Simulation summary

r2SCAN + T-matrix and Boltzmann transport predicts that Mn on Si's site in 4H-SiC in P63mc (4H polytype, quasi-cubic (k) Si site, charge -2, 5 unpaired electrons, no free-carrier scattering, averaged over directions) (remark: this method missed its lab check on dopants that give free carriers; the defect's scattering is probably a little low; leaves out scattering by the defect's spin or reorientation) has a lattice heat conductivity for 1 × 10¹⁷ defects per cubic centimetre at 300 K of 427 W m⁻¹ K⁻¹, a κ_ph (T = 300 K, n_def = 1 × 10¹⁸ cm⁻³) of 415 W m⁻¹ K⁻¹, a lattice thermal conductivity (LTC) with 1 × 10^19 defects/cm^3 at T = 300 K of 349 W m⁻¹ K⁻¹, a phonon thermal conductivity at 300 K and a defect density of 1 × 10²⁰ cm⁻³ of 209 W m⁻¹ K⁻¹ and a lattice thermal conductivity κ_L (300 K, 1e21 defects/cm³) of 96.9 W m⁻¹ K⁻¹.